DFT-r2SCAN predicts that a B20 MnSi(001) slab (thickness t = 6.7 Å) (remark: doubtful: it includes the strain energy of another functional's geometry) has a surface energy γ of 1.82 J/m^2.